Simulation summary

[r2SCAN+rVV10] bilayer of MoSSe (S-Mo-Se from the bottom) on MoSSe (Se-Mo-S from the bottom) midway between AbA BcB and AbA CaC stacking, notation starts at the bottom, capitals mark anions, charge added by symmetric dual gating, carriers thermalized at 300 K, structure kept fixed (remark: not checked against measurements): F_elec w.r.t. AbA BcB stacking at a 2D hole density of 3×10¹³ cm⁻² = 17.02 meV per unit cell, F_elec w.r.t. AbA BcB stacking at a 2D hole density of 1×10¹³ cm⁻² = 16.31 meV per unit cell, F_elec w.r.t. AbA BcB stacking at a 2D hole density of 0.3×10¹³ cm⁻² = 15.99 meV per unit cell, electronic free energy relative to AbA BcB stacking with no carriers = 15.85 meV per unit cell, electronic free energy vs. AbA BcB stacking at 0.3×10¹³ e⁻/cm² = 15.87 meV per unit cell, electronic free energy vs. AbA BcB stacking at 1×10¹³ e⁻/cm² = 15.89 meV per unit cell
[DFT-LDA] a parallel bilayer of H-MoTe2 midway between AbA BcB and AbA CaC stacking, sites lettered from the bottom, anions in capitals, doped by two symmetric gates, carriers at 300 K, atoms held fixed (remark: not checked against measurements): F_elec w.r.t. AbA BcB stacking at a 2D hole density of 3×10¹³ cm⁻² = 28.67 meV per unit cell, F_elec w.r.t. AbA BcB stacking at a 2D hole density of 1×10¹³ cm⁻² = 27.29 meV per unit cell, F_elec w.r.t. AbA BcB stacking at a 2D hole density of 0.3×10¹³ cm⁻² = 26.68 meV per unit cell, electronic free energy relative to AbA BcB stacking with no carriers = 26.40 meV per unit cell, electronic free energy vs. AbA BcB stacking at 0.3×10¹³ e⁻/cm² = 26.40 meV per unit cell, electronic free energy vs. AbA BcB stacking at 1×10¹³ e⁻/cm² = 26.39 meV per unit cell